Calculated properties

the reaction Ru(C2H5)Cl3* → Ru(C2H4)Cl3* + H* on Ru(0001) by harmonic transition-state theory on RPBE//rev-vdW-DF2 → log10 k_fwd (s⁻¹) at 200 °C 4.9, log10 k_fwd (s⁻¹) at 300 °C 6.3, log10 k_fwd (s⁻¹) at 400 °C 7.3, log10 of the site-normalized backward rate constant in s⁻¹ at unit coverages, 300 °C 4.6